First-principles data

1. PoHgSe2 (C2/m), sheet, 1 layer: HSEsol computed E_g 2.18 eV